According to PBEsol+SOC, Be8HfSc3 (Fmmm) has a heat of formation of -0.07 eV/atom.